formula; space group; theory; result
V(CO3)2; I-42d; r2SCAN+U; computed direct gap E_g^dir 0.91 eV
Ca2CoGa3; P63/mmc; r2SCAN; total magnetic moment per atom 0.00 μB/atom
PaPdCu4; F-43m; r2SCAN; atomic volume 14.4 Å³ per atom
NaSnSbTe3; P3m1; r2SCAN+rVV10; ΔE_f -0.45 eV atom⁻¹
CsRbFe2Br8; P-1; r2SCAN+U+rVV10; "⟨V_Bader⟩(Cs) 39.0 Å³; ⟨V_Bader⟩(Rb) 29.6 Å³; ⟨V_Bader⟩(Fe) 12.2 Å³; ⟨V_Bader⟩(Br) 40.8 Å³"
Ba6AuAs2N; P21/c; r2SCAN+rVV10; "minimum Ba–N interatomic distance 2.66 Å; minimum Ba–Au interatomic distance 3.23 Å; minimum Ba–As interatomic distance 3.26 Å"
TlYGeSe3; P21/m; r2SCAN+rVV10; "electric field gradient V_zz at Tl -9.65 ×10²¹ V/m²; EFG asymmetry (Tl) 0.79; electric field gradient V_zz at Y -0.94 ×10²¹ V/m²; EFG asymmetry (Y) 0.69; electric field gradient V_zz at Ge -6.63 ×10²¹ V/m²; EFG asymmetry (Ge) 0.30"
K2PbCl4F2; C2/m; r2SCAN+rVV10; "⟨V_Bader⟩(K) 21.2 Å³; ⟨V_Bader⟩(Pb) 14.9 Å³; ⟨V_Bader⟩(Cl) 31.2 Å³; ⟨V_Bader⟩(F) 17.9 Å³"